DFT results

HSE06 run on beta-N₄Si₃, Os_Si defect, N↑ − N↓ equivalent to 1 μB at q = -1 and 0 μB at q = -2, higher-lying local minimum at q = -2 (remark: one charge is never the lowest (negative U)) finished: charge-state transition level (-/2-) referenced to the VBM = 4.59 eV, charge-state transition level (-/2-) under the CBM = 1.18 eV
r2SCAN run on amorphous In-Zn oxide (In:Zn = 1:1), O atom (bonded to 1 In and 2 Zn; to 3 In and 1 Zn without the defect; 1.49 Å from the defect) at interstitial H (charge -1; as a hydroxyl; nearest metals Zn at 2.5 Å, Zn at 2.6 Å, Zn at 2.7 Å, In at 2.8 Å and Zn at 3.0 Å) (remark: such values missed their lab check; a learned potential made the glass; it may ionize in a larger cell; metals trap two of the electrons, and in HSE06 such forms are almost never as stable as charge +1; includes a lasting rearrangement of the glass) finished: ¹⁷O quadrupolar coupling constant C_Q = -2.54 MHz, electric field gradient asymmetry parameter = 0.09
ωB97M-V//ωB97X-D3(BJ) run on rearranged ZrH₂F₂⁺ → ZrHF₂ + H⁺ (gas phase) (remark: not checked against measurements) finished: dissociation energy at 0 K = 7.98 eV
HSE06 on r²SCAN geometries run on amorphous In-Ga-Zn oxide (In:Ga:Zn = 2:1:2), In atom (neighbours O at 2.04, 2.08, 2.13, 2.16 and 2.18 Å; nearest metal Zn at 3.01 Å; 4.5 Å from the defect) at interstitial H (charge 0; as H on metal; nearest metals Zn at 1.7 Å, Ga at 3.0 Å, Zn at 3.4 Å, In at 3.4 Å and In at 3.5 Å) (remark: a learned potential made the glass; the structure isn't a minimum in HSE06; this method's Ga and In couplings were 30 to 70% too small in two measured radicals; the isotropic part lacks core polarization; this form is never the stable one in HSE06) finished: Fermi contact term for ¹¹⁵In = -30.7 MHz, smallest-magnitude principal value of the ¹¹⁵In hyperfine tensor = -27.8 MHz, principal hyperfine parameter Aii of ¹¹⁵In (second largest in magnitude) = -31.9 MHz, principal value of A(¹¹⁵In) with the largest magnitude = -32.5 MHz
r2SCAN run on InGaZnO₄ in the amorphous phase, Ga atom (bonded to 4 O; 3.36 Å from the defect) at interstitial H (charge -1; as H on metal; nearest metals Ga at 1.9 Å, In at 1.9 Å, Ga at 3.2 Å, Ga at 3.2 Å and Ga at 3.4 Å) (remark: such values missed their lab check; a learned potential made the glass; usually not the lowest form at this charge; includes a lasting rearrangement of the glass) finished: ⁷¹Ga NMR quadrupolar coupling parameter C_Q = 13.5 MHz, electric field gradient asymmetry parameter = 0.38
transition-state theory on HSE06-D3(BJ)//r²SCAN+rVV10 run on methylated a-SiO₂ representing SiOCH, with surface densities of 2.8 nm⁻² for Si-CH₃ and 1.4 nm⁻² for OH, reaction Ru(chd)(CO)3 → Ru(chd)(CO)2* + CO (Ru(chd)(CO)3 = tricarbonyl(1,3-cyclohexadiene)ruthenium) at a full inhibitor layer of (dimethylamino)trimethylsilane (bound by SiMe3(NMe2) + H* → SiC3H9* + C2H7N; 0.7 per nm²), supercell area 1.45 nm², p_gas = 10 Pa (remark: not checked against measurements; a product has no bond to the surface, and might desorb; one patch of a glass that a learned potential made; the slab may have a lower form; with estimated vibrations) finished: log10(r_net / s⁻¹) per site at 150 °C, competing reactions neglected = -14.7, log10(r_net / s⁻¹) per site at 250 °C, competing reactions neglected = -12.1, log10(r_net / s⁻¹) per site at 350 °C, competing reactions neglected = -10.4
transition-state theory on optB88-vdW//r²SCAN+rVV10 run on bare W(110) surface, reaction HfCp(NMe2)3 → C11H22HfN3* + H* (by C-H scission; HfCp(NMe2)3 = (cyclopentadienyl)tris(dimethylamido)hafnium) at a full inhibitor layer of butylphosphonic acid (bound by BuPO3H2 → PC4H10O3* + ½ H2; 5.4 per nm²), less one molecule per cell,, supercell area 1.48 nm², p_gas = 10 Pa (remark: not checked against measurements; from a constrained structure, not a true saddle; the reference layer relaxed to a lower form; with estimated vibrations) finished: lg(k/s⁻¹) for the reaction starting from the adsorbed state, 250 °C = -49.6
PBEsol run on perovskite SrTiO3 with 1 Ba for Sr in 4 formula units, stress-free (remark: not checked against measurements; a lower form of the perovskite cell exists) finished: formation energy relative to 0.75 perovskite SrTiO₃ + 0.25 perovskite BaTiO₃ = 20.2 meV per formula unit
PBE0-D3(BJ)//ωB97X-D3(BJ) run on the gas-phase dissociative ionization e⁻ + SiHCl2I → SiHCl2⁺ + I + 2 e⁻ (remark: not checked against measurements) finished: thermochemical threshold Eth(0 K) = 11.00 eV
LAK on r²SCAN geometries run on InP (F-43m) with Te replacing 1.56% of the P atoms (3.1×10²⁰ cm⁻³), periodic dopant array, charge state q = 0, cell fixed to the undoped r2SCAN+rVV10 lattice, no SOC (remark: not checked against measurements) finished: band velocity at the Fermi surface normalized to the undoped band's (corrected for the dopant array's band folding) = 1, Bloch spectral weight of the unfolded band at the Fermi level EF = 98 %, proportion of the band's wavefunction weight on Te sites at E = EF = 0.9 %, site-projected band weight at the Fermi surface (replaced atom, before doping) = 0.6 %
ωB97M(2) with measured sublimation enthalpies and rev-vdW-DF2's formation energy of the solid run on the reaction MoCl4(g) + 12 SiHCl3(g) → MoSi2(s) + 10 SiCl4(g) + 6 H2(g) (remark: the same calculation in ωB97M-V missed its lab check) finished: enthalpy of reaction at 298 K = -4.85 eV
r²SCAN on r²SCAN+rVV10 geometries run on fluorinated monoclinic HfO2(-111), with 18.3 F per nm², surface Hf atom (bonded to 3 O and 4 F, and to O of the adsorbate; 2.1 Å below the adsorbate-free surface's top heavy atom) beside intact adsorbed MoO2Cl2, coverage 0.76 per nm² (remark: the surface is metastable, as it has a lower form; a bond of the surface opens) finished: ground-state Bader charge of Hf = 2.73 e, q_Bader(Hf) with the core hole (hole charge included) = 2.92 e
HSE06 run on oxygen vacancy with incorporated nitrogen near the interface of amorphous SiO₂ on amorphous InGaZnO₄, model 2, 1.7 Å from interface 1 on the amorphous SiO₂ side (remark: one site in one model; this method missed its lab check) finished: 14N isotropic hyperfine interaction at the main spin-bearing atom, charge state +2 = 36.1 MHz
B2GP-PLYP-D3(BJ)//ωB97X-D3(BJ) run on gaseous FeOBr, name: bromooxoiron (remark: not checked against measurements) finished: IE_v = 10.63 eV, EA (vertical) = 2.40 eV, EA_ad = 2.48 eV, negative-ion vertical detachment energy = 2.56 eV
PBEsol on rescaled r²SCAN geometries run on Nb (space group Im-3m), free-standing 1.83 nm thick (100) film, 11 ML thick finished: g(EF), electronic density of states per atom at the Fermi level = 1.12 states/(eV atom)
r²SCAN-D4//ωB97X-D3(BJ) run on gas-phase Rh(NO)⁺ production via e⁻ + Rh(CO)(NO) → Rh(NO)⁺ + CO + 2e⁻ (remark: not checked against measurements) finished: thermochemical threshold Eth(0 K) = 10.42 eV